## Br⁺ fragment ion production via e⁻ + MoBr2(CO) → MoBr(CO) + Br⁺ + 2e⁻ in the gas phase
ωB97M-V//ωB97X-D3(BJ) results
remark: not checked against measurements
thermodynamic threshold energy at 0 K: 14.66 eV

## the gas-phase dissociative electron attachment e⁻ + ZrCl(OH)3 → ZrCl(OH)2⁻ + OH
ωB97M-V//ωB97X-D3(BJ) results
remark: not checked against measurements
thermodynamic threshold energy at 0 K: 4.79 eV

## gas-phase dissociative ionization e⁻ + CH2(SiMe3)2 → CH2SiMe3⁺ (rearranged) + SiMe3 + 2 e⁻, parent molecule: bis(trimethylsilyl)methane
CCSD(T)//ωB97X-D3(BJ) results
remark: not checked against measurements
thermodynamic threshold energy at 0 K: 10.48 eV

## MoOCl2(AsH3)⁻ formation by electron attachment to gas-phase MoO2Cl2(AsH3) with loss of a neutral oxygen atom
ωB97M-V//ωB97X-D3(BJ) results
remark: not checked against measurements
thermodynamic threshold energy at 0 K: 3.38 eV

## gas-phase ion-pair formation e⁻ + WCl5(SMe2) → WCl4(SMe2)⁺ + Cl⁻ + e⁻
r2SCAN-D4//ωB97X-D3(BJ) results
remark: not checked against measurements
thermodynamic threshold energy at 0 K: 6.53 eV

## gas-phase dissociative ionization e⁻ + WMe → W⁺ + CH3 + 2 e⁻
CCSD(T)//ωB97X-D3(BJ) results
remark: not checked against measurements
thermodynamic threshold energy at 0 K: 10.23 eV

## electron-impact ion-pair formation from gas-phase Ni(CO)3(NH3) producing Ni(CO)3⁻ and NH3⁺
ωB97M-V//ωB97X-D3(BJ) results
remark: not checked against measurements
thermodynamic threshold energy at 0 K: 9.77 eV

## the gas-phase dissociative ionization e⁻ + TaF2(OH) → TaF2 + OH⁺ + 2 e⁻
CCSD(T)//ωB97X-D3(BJ) results
remark: not checked against measurements; a ground state's spin is unsure
thermodynamic threshold energy at 0 K: 18.52 eV

## gas-phase dissociative electron attachment e⁻ + Ti(vinyl)4 → Ti(vinyl)3⁻ (rearranged) + C2H3
r2SCAN-D4//ωB97X-D3(BJ) results
remark: not checked against measurements; a ground state's spin is unsure
thermodynamic threshold energy at 0 K: 2.07 eV

## electron-impact ion-pair formation from gas-phase MoCl5(AsH3) producing MoCl5⁻ and AsH3⁺
B2GP-PLYP-D3(BJ)//ωB97X-D3(BJ) results
remark: not checked against measurements
thermodynamic threshold energy at 0 K: 6.29 eV

## gas-phase dissociative ionization e⁻ + CuCp(PMe3) → CuCp + PMe3⁺ + 2 e⁻
B2GP-PLYP-D3(BJ)//ωB97X-D3(BJ) results
remark: not checked against measurements
thermodynamic threshold energy at 0 K: 10.11 eV

## the gas-phase dissociative ionization e⁻ + HfCl2(OMe)2 → HfCl2(OMe)⁺ + OCH3 + 2 e⁻
B2GP-PLYP-D3(BJ)//ωB97X-D3(BJ) results
remark: not checked against measurements
thermodynamic threshold energy at 0 K: 12.43 eV